1. Hg2CdZnO4 in I-42m, #121: PBEsol lowest optical phonon at the zone centre (negative if imaginary) 30.94 cm⁻¹
2. Ni3AuSn2 in P6/mmm, #191, in the Ni3InSn2 lattice: r2SCAN net moment 0.00 μB/atom
3. Ca2CuAl3 in R-3m, #166: PBEsol (remark: without LO-TO splitting) top optical phonon 349 cm-1
4. NiIn in P6/mmm, #191, in the CuIn lattice: PBEsol theoretical band gap 0.00 eV